Simulation summary

- Al4NPAs2 (P-42m): HSE12s theoretical band gap 0.56 eV
- NbTi2RuN4 (P3m1): PBEsol elastic constant C33 710.7 GPa, elastic constant C44 162.9 GPa, Poisson's ratio (Hill average) 0.276, longitudinal speed of sound in a polycrystal 8.474 km/s, transverse speed of sound in a polycrystal 4.712 km/s, elastic Debye temperature 729.1 K
- Ag3ZrF7 (Cm): PBEsol mean electron mass 0.71 electron masses
- LaCd2SnGe (I4mm): r2SCAN+SOC volume 25.1 Å³ per atom
- Pb3ZnSnTe5 (R3m): PBEsol density 7.838 g/cm³, mean distance to the nearest neighbour 3.092 Å, lattice constant a 4.409 Å, lattice constant c 54.50 Å, mean distance from the Zn site to its 6 nearest neighbours 2.932 Å
- Nb3W3AlSn (R3): r2SCAN+rVV10 density of states within about 0.2 eV of the Fermi level 0.479 states/eV per atom
- MgNiO2 (Pmmm), [001] axis strained uniaxially by -3%: rigid-ion Morse (force field) volume 9.2 Å³ per atom
- Li2RaSiS4 (I-42m): TASK hole mass (harmonic mean over directions) 1.140 m_e
- ordered Hf0.25Zr0.75Zn (Im-3m): r²SCAN volume 18.2 Å³ per atom
- RbBeCl3 (Cmc21), [001] axis strained uniaxially by +1.6%: PBEsol+D3(BJ) theoretical smallest direct gap 5.323 eV
- TaWSe3Te (P3m1): HSE06+D3(BJ) energy of formation -0.60 eV per atom
- rutile NbO2 (P42/mnm): MACE-MPA-0 (machine-learned potential) lowest optical phonon at the zone centre (negative if imaginary) 98.80 cm⁻¹
- ZrMo2Se8 (P-3m1): PET-OMAD-S+D3(BJ) (machine-learned potential) (remark: doubtful: it relaxed to a cell whose proportions differ from the given one's by over 8%) volume 25.7 Å³ per atom
- SrThBr6 (R-3): r²SCAN lattice constant a 7.207 Å, lattice constant c 20.28 Å, density 4.363 g/cm³, mean distance to the nearest neighbour 2.876 Å, shortest distance from Th to its first shell of neighbours 2.849 Å, longest distance from Th to its first shell of neighbours 2.849 Å
- B3 MgTe: SOGGA11 mean electronic relative permittivity 4.725, long-wavelength refractive index (mean over directions) 2.174, birefringence (extraordinary less ordinary index) 0.000
- orthorhombic ZnSiN2 (Pna21), -0.5% biaxial strain in the (001) plane: HSE06+BSE refractive index at 589 nm with excitons 2.291 [experiment: ZnSiN2 (Pna21): refractive index 2.18 (film, at 676.4 nm, in the basal plane, TM guided mode, assumed to be n_y)]